Computed values

According to r2SCAN meta-GGA, Au1 Cu2 Mg2 Sc2 Zn1 in P4̄m2, no. 115 has a D(E_F) of 0.54 per eV per atom.

According to r2SCAN meta-GGA, Zr4RhIr in I422 has a D(E_F) of 1.13 per eV per atom.

At the r2SCAN meta-GGA level, Nb6MoZn in I4/mmm shows a D(E_F) of 1.10 per eV per atom.

At the r2SCAN meta-GGA level, CoPd2Pt6 in P-6m2 shows a D(E_F) of 1.11 per eV per atom.

At the r2SCAN meta-GGA level, Au14 Cu1 Sb1 in Amm2, no. 38 shows a D(E_F) of 0.33 per eV per atom.

At the r2SCAN meta-GGA level, HfTa2Mo3 in P4/mmm shows a D(E_F) of 1.06 per eV per atom.

According to r2SCAN meta-GGA, Cu1 Hf1 Pd1 Si2 in I4̄m2, no. 119 has a D(E_F) of 0.26 per eV per atom.

At the r2SCAN meta-GGA level, Hf2 O1 in Pnnm, no. 58 shows a D(E_F) of 0.25 per eV per atom.